First-principles data

1. Dy1 Rb1 Te3 Zn1 in No. 63: r²SCAN+rVV10 mean Rb Bader volume 29.0 Å3, mean Dy Bader volume 17.5 Å3, mean Zn Bader volume 16.3 Å3, mean Te Bader volume 46.3 Å3
2. Ru2 Ta1 Ti3 in No. 123: r2SCAN mean Ti Bader volume 9.9 Å3, mean Ta Bader volume 22.2 Å3, mean Ru Bader volume 20.3 Å3
3. Ni1 S4 Ti1 V1 in No. 8: r2SCAN mean Ni Bader volume 10.2 Å3, mean Ti Bader volume 8.9 Å3, mean V Bader volume 9.7 Å3, mean S Bader volume 21.4 Å3
4. Ge3 Nb1 Sr1 in No. 194: r2SCAN mean Sr Bader volume 18.0 Å3, mean Nb Bader volume 16.5 Å3, mean Ge Bader volume 23.9 Å3